the gas-phase reaction Al(iPr)3 + HF → Al(iPr)2F + C3H8 was studied in ωB97M-V//PBE0-D3(BJ), where its reaction enthalpy at 298 K equals -210.1 kJ mol⁻¹, its G(products) − G(reactants) at 298 K and 1 bar equals -217 kJ mol⁻¹, its G(products) − G(reactants) at 500 K and 1 bar equals -224 kJ mol⁻¹ and its G(products) − G(reactants) at 700 K and 1 bar equals -229 kJ mol⁻¹. the gas-phase reaction Zn(C2H5)Cl → Zn(C2H5) + Cl was studied in PBE0-D3(BJ) (remark: not checked against measurements), where its reaction enthalpy at 298 K equals 445.4 kJ mol⁻¹ and its Δ_rS(298 K, 1 bar) equals 134 J/(mol K). the gas-phase abstraction Ru(dmbd)(CO)3 + CH3 → Ru(CH3C(CH2)C(CH2)CH2)(CO)3 + CH4 (dmbd: 2,3-dimethylbutadiene) was studied in PW6B95-D3(BJ)//ωB97X-D3(BJ) (remark: the same calculation in ωB97M-V missed its lab check on transition metals' reaction enthalpies), where its enthalpy of reaction at 298 K equals -56.8 kJ mol⁻¹. the gas-phase reaction Zn(N(CH3)2)(C2H5) → ZnH(N(CH3)2) + C2H4 was studied in PBE0-D3(BJ) (remark: not checked against measurements), where its reaction enthalpy at 298 K equals 114.9 kJ mol⁻¹ and its Δ_rS(298 K, 1 bar) equals 130 J/(mol K). the gas-phase reaction SbI3 + H2O → SbI2(OH) + HI was studied in ωB97M-V//PBE0-D3(BJ) (remark: not checked against measurements), where its reaction enthalpy at 298 K equals 60.7 kJ mol⁻¹, its G(products) − G(reactants) at 298 K and 1 bar equals 57 kJ mol⁻¹, its G(products) − G(reactants) at 500 K and 1 bar equals 53 kJ mol⁻¹ and its G(products) − G(reactants) at 700 K and 1 bar equals 49 kJ mol⁻¹. the gas-phase reaction CH3NCHC(CH2)OH → CH2NCHC(CH2)OH + H was studied in rev-vdW-DF2//PBE0-D3(BJ) (remark: not checked against measurements), where its reaction enthalpy at 298 K equals 339.0 kJ mol⁻¹. Within r2SCAN-D4//PBE0-D3(BJ), the gas-phase reaction BHF2 → BF2 + H (remark: not checked against measurements) is found to have a reaction enthalpy at 298 K of 431.7 kJ mol⁻¹. Within ωB97M-V//ωB97X-D3(BJ), the gas-phase abstraction Pt(MeCp)(CH3)3 + OH → Pt(MeCp)(CH2)(CH3)2 + H2O (remark: this method missed its lab check on transition metals' reaction enthalpies) is found to have an enthalpy of reaction at 298 K of -72.3 kJ mol⁻¹, a Gibbs free energy change for the reaction at 100 °C and 1 bar of -76.3 kJ mol⁻¹, a Gibbs free energy change for the reaction at 200 °C and 1 bar of -77.7 kJ mol⁻¹, a Gibbs free energy change for the reaction at 300 °C and 1 bar of -79.3 kJ mol⁻¹ and a Gibbs free energy change for the reaction at 400 °C and 1 bar of -80.9 kJ mol⁻¹. the gas-phase oxidative addition RhCl(PF3) + HI → RhHClI(PF3) was studied in PW6B95-D3(BJ)//ωB97X-D3(BJ) (remark: the same calculation in ωB97M-V missed its lab check on transition metals' reaction enthalpies), where its enthalpy of reaction at 298 K equals -156.3 kJ mol⁻¹. the gas-phase reaction GeCl3(NEtMe) → GeCl3(NHMe) + C2H4 was studied in ωB97M(2)//PBE0-D3(BJ) (remark: not checked against measurements), where its reaction enthalpy at 298 K equals 82.7 kJ mol⁻¹. the gas-phase reaction AlMe2(nBu) → AlHMe2 + C4H8 (C4H8: 1-butene) was studied in CCSD(T)//PBE0-D3(BJ) (remark: not checked against measurements), where its reaction enthalpy at 298 K equals 112.3 kJ mol⁻¹. the gas-phase protolysis MoO2Br2 + (CH3)2NNH2 → MoO2(CH3N(CH3)NH)Br + HBr was studied in PBE0-D3(BJ)//ωB97X-D3(BJ) (remark: the same calculation in ωB97M-V missed its lab check on transition metals' reaction enthalpies), where its enthalpy of reaction at 298 K equals 1.1 kJ mol⁻¹. the gas-phase insertion ScCl3 + SiF2 → Sc(SiClF2)Cl2 was studied in CCSD(T)//ωB97X-D3(BJ) (remark: the same calculation in ωB97M-V missed its lab check on transition metals' reaction enthalpies; the bond is only partly broken in the product), where its enthalpy of reaction at 298 K equals -72.3 kJ mol⁻¹. the gas-phase reaction Al(dmap)(CH3)2 → Al(CH3NCH2CH(CH3)O)(CH3)2 + CH3 (dmap: 1-dimethylamino-2-propoxide) was studied in CCSD(T)//PBE0-D3(BJ) (remark: not checked against measurements), where its reaction enthalpy at 298 K equals 332.1 kJ mol⁻¹. the gas-phase reaction AlH2(CH3O) → AlH3 + HCHO was studied in optB88-vdW//PBE0-D3(BJ) (remark: the same calculation in ωB97M-V missed its lab check), where its reaction enthalpy at 298 K equals 215.4 kJ mol⁻¹. Within ωB97M-V//PBE0-D3(BJ), the gas-phase reaction Zr(nPr)(OMe)3 → ZrH(OMe)3 + propene (remark: not checked against measurements) is found to have a reaction enthalpy at 298 K of 103.2 kJ mol⁻¹, a G(products) − G(reactants) at 298 K and 1 bar of 56 kJ mol⁻¹, a G(products) − G(reactants) at 500 K and 1 bar of 21 kJ mol⁻¹ and a G(products) − G(reactants) at 700 K and 1 bar of -14 kJ mol⁻¹.